Computed values

r2SCAN+rVV10 predicts that the band of the O-H stretch of hydrogen-bonded OH bonded to Si (2 modes per cell) at the reacting site before the step Hf-O-H* + TiCl4 → Hf-O-TiCl3* + HCl (earlier: HfCl4 binds at O-H and loses Cl as HCl, then H2O replaces the grafted group's Cl with OH, releasing HCl (three times)) on α-cristobalite SiO2(101) surface with 4.9 single silanol groups per nm² (supercell cross-section 1.6 nm²) (remark: not checked against measurements) has an I_IR per cell (E ⊥ surface) of 450 km/mol.